KScTeS in C2/m by r2SCAN → a 16.23 Å, b-axis length 4.063 Å, c 6.888 Å, density 3.565 g/cm³, mean NN distance 2.810 Å, lattice angle β of the conventional cell 91.21 °
ZrGe$_2$N$_4$ in Cc, $\mathrm{In_{Zr}}$, 25% In by HSE06 → a 6.489 Å, b-axis length 9.971 Å, c 5.893 Å, avg. dopant–NN distance (6 neighbors) 2.298 Å, per-atom volume change ΔV/V$_0$ 1.444 %
Pb$_2$SnSe$_2$Te in P-3m1 by r2SCAN → a 4.415 Å, c 10.81 Å
Mg2Zn3Se4Te in Cm by PBEsol → a 7.123 Å, b-axis length 4.121 Å, c 17.23 Å, density 4.563 g/cm³, mean NN distance 2.494 Å, mean Zn–neighbor distance (4 nearest neighbors) 2.480 Å